When an In atom (bonded to 5 O at 2.09 to 2.18 Å) in amorphous In-Ga-Zn oxide (In:Ga:Zn = 4:1:1) (defect-free, quenched sample 5) is calculated with LAK on r²SCAN geometries (remark: such values missed their lab check, which had only other elements; a learned potential made the glass), the C_Q (e²qQ/h) of ¹¹⁵In is 254 MHz.
When an N atom (bonded to 3 Si at 1.66 to 1.73 Å; 2.3 Å from the defect's centre; 3.9 Å into the amorphous Si3N4 from the interface at the N face (000-1) of GaN) at an N vacancy (charge -1; 4.0 Å into the amorphous Si3N4 from the interface at the N face (000-1) of GaN) in a stack of Si3N4 on the polar faces of GaN is calculated with r²SCAN ΔSCF on HSE06 geometries (remark: atoms' shifts narrowly missed their lab check; one small model of the interface; a bond of the stack has broken), the N 1s binding energy shift with respect to the same atom without the defect is -0.54 eV.
When a 3-atom Ti cluster on the β-Si3N4(10-10) surface with NH2 and NH groups at 4.5 and 4.5 per nm², respectively (unreacted with the surface) is calculated with r²SCAN+rVV10 (remark: this method missed its lab check; may include a change of the surface itself; rests on an intact structure that is metastable against reacting with the surface; the flat form isn't level), the energy of the heaped or upright form relative to the flat-lying form is 0.61 eV.
When the Hf-N bond-breaking reaction in wet etching of an oxidized hafnium nitride surface (modeled as the cluster HfF3-NH2) by aqueous HF (1 M etchant, 3 more waters treated explicitly, bond from the metal to the incoming group forms first) is calculated with B3LYP-D4/C-PCM (remark: this method missed its lab check; the metal has fewer neighbors than in many solids, so may react far more easily than its film; the metal may hold too few waters; ωB97M-V's barriers on metals are below measured ones), the ΔG at 25 °C from the lower to the upper of the two points defining the ωB97M-V barrier is 51.7 kJ mol⁻¹.
When one impact of a neutral 25 eV Ar atom on TiN(111), with a full layer of O in the places of the next N (perpendicular incidence, path 0.46 Å from O lying 0.9 Å above the top and 1.34 Å from Ti lying at the top itself, slab temperature 0 K) is calculated with r²SCAN molecular dynamics (remark: not checked against measurements; one trajectory, not a mean), the number of substrate bonds left broken is 0.00.
We ran r²SCAN-D4/SMD//B3LYP-D4 on Si nitride Si-N scission by H3PO4 (Si(OH)3-NHSiH3 cluster, aqueous phase) (2 additional explicit water molecules, 1 M etchant, associative mechanism) (remark: this method missed its lab check; the change with temperature is unreliable; ωB97M-V's Si-N barriers are far below those from measured etch rates) and found that its base-10 logarithm of the per-bond Eyring rate in s⁻¹ at 80 °C and an etchant concentration of 1 mol L⁻¹ is 6.7 and its base-10 logarithm of the per-bond Eyring rate in s⁻¹ at 160 °C and an etchant concentration of 1 mol L⁻¹ is 6.0.
We ran HSE06 on a Sc–Ta defect pair (Sc_{Zr}–Ta_{Zr}) in monoclinic ZrO2 (P21/c, #14) (charge -1, spin 1/2, about C1 symmetry, nucleus: Zr with 7 O at 2.06 to 2.26 Å, 3.47 Å from the atom with the most spin) (remark: hardly checked against measurements for such a metal; the isotropic part lacks core polarization) and found that its ⁹¹Zr dipolar hyperfine term T (A∥ = a_iso + 2T) is -0.51 MHz.
We ran r²SCAN+rVV10 on a C atom (in C2H5; bonded to 3 H and C; one of 2 alike) of the adsorbed product of the step ZnEt* → Zn* + Et* (earlier: ZnEt2 dissociates at its bond to Et) on clean Ge(100)-p(2×2) surface with asymmetric dimers (0.78 nm⁻² coverage) (remark: the product may have lower forms) and found that its carbon–hydrogen bond length is 1.09 Å, its bonded C–C distance is 1.52 Å and its z − z(top heavy atom of the adsorbate-free surface) is 1.4 Å.
We ran binary-encounter-Bethe (BEB) theory on G0W0 levels//ωB97X-D3(BJ) on gaseous Al(CH2tBu)Cl2 (name: dichloro(neopentyl)aluminium) (remark: not checked against measurements) and found that its electron energy at the peak of the ionisation cross section is 70 eV.
We ran PBEsol ΔSCF on r²SCAN+rVV10 geometries on an N atom (bonded to 2 C and Hf, and to Si of the surface) of intact adsorbed HfCp(NMe2)3 on (2×1)-reconstructed Si(100) surface with each dimer atom capped by one F (0.85 nm⁻² coverage) (remark: its lab check passed, but had no case like this; partly dissociated, with a bond stretched by over 18%; at best metastable, as a reacted form is lower) and found that its binding energy Eb of the nitrogen 1s level with respect to the vacuum level of the surface without adsorbates (calibrated to one measured line) is 405.01 eV.
We ran harmonic transition-state theory on optB88-vdW//rev-vdW-DF2 on N2O* → NO* + N* on Ru(0001) with 3.1 Me-amd per nm² (1.59 nm² cell, Me-amd: N,N'-dimethylacetamidinate) (remark: the same calculation in rev-vdW-DF2 missed its lab check on clean surfaces' barriers; the layer rearranges into a higher form than its reference, and a lower one may exist) and found that its log10 kb (s⁻¹ per site, unit coverages) at 300 °C is -7.7.
When oxygen vacancy in amorphous indium–hafnium–zinc oxide (In:Hf:Zn atomic ratio 3:1:2) is calculated with HSE06 (remark: a learned potential made the glass; not checked against measurements; the RPA puts such levels lower in energy; some of its traps are shallow in r2SCAN, and may ionise in a larger cell; leaves out sites that trap nothing; at some sites another trap is over 1 eV lower), the std. dev. of the charge-state transition level ε(+2/0) over sites is 0.52 eV, the SD of the (+2/0) CTL over sites, with any downhill hop taken in both charge states is 0.44 eV and the σ[ε(+2/0)] over sites, both charges kept on one site is 0.38 eV.